Task: estimate the PBEsol result for Mg₅Zr₄ [I4/mmm, #139].
Answer: volume 22 Å³ per atom

Task: estimate the PBEsol result for BiSn₃Te₄(101̄0) surface [R3̄m, #166] (4.0 Å slab) (remark: doubtful: the cells may differ in a second way, such as a distortion that only some of them made, so their differences needn't come from the stated change).
Answer: work function 4.8 eV